DFT results

A defect pair of Al at the Ga position and interstitial F (Al_Ga–F_i) in monoclinic indium gallium zinc oxide (InGaZnO4) (P2/m) (Ga and Zn ordered in rows, charge 0, spin 1/2, about C1 symmetry, nucleus: In with 6 O at 2.14 to 2.25 Å, 4.94 Å from the atom with the most spin) was studied in DD-PBE0 on HSE06 geometries (remark: the sign means little, as η is near 1), where its quadrupole coupling eQVzz/h of ¹¹⁵In equals -169 MHz.